* clean TiN (100) facet, reaction [C6H9]* + RuO4 → [C6H9]O2RuO2* at a full inhibitor layer of 1-hexyne (bound by BuCCH → C6H9* + ½ H2; 5.6 per nm²), less one molecule per cell,, 1.78 nm² cell, gas at 10 Pa: transition-state theory on optB88-vdW//r2SCAN+rVV10 (remark: not checked against measurements; an unconfirmed saddle; its electronic state is in doubt; other bonds change too; with estimated vibrations) decadic logarithm of the reverse reaction rate constant, k in s⁻¹, at 250 °C 11.1, log10 γ (γ = reaction probability per collision) at 250 °C 0.0